HCl-adsorbed aminated monoclinic HfO$_{2}$(001) (7.6 HCl/nm² on a surface with 3.8 bridging NH$_{2}$/nm² and 3.8 bridging OH/nm²), removal of one surface atom as H2O(g), 1.05 nm² surface cell by rev-vdW-DF2//r²SCAN+rVV10 (remark: not checked against measurements; a rebuilt layer, which a real surface needn't reach; an upper bound; the starting surface has a lower form) → removal energy of the most easily removed site found, with surface species providing any ligands 1.54 eV